Calculated properties

formula & symmetry & method & lowest Γ-point phonon frequency excluding acoustic modes (imaginary reported as negative) [cm⁻¹] \\
\hline
rhombohedral AgTmTe₂ & R3̄m & MACE-MPA-0 (machine-learned potential) & 25.11 \\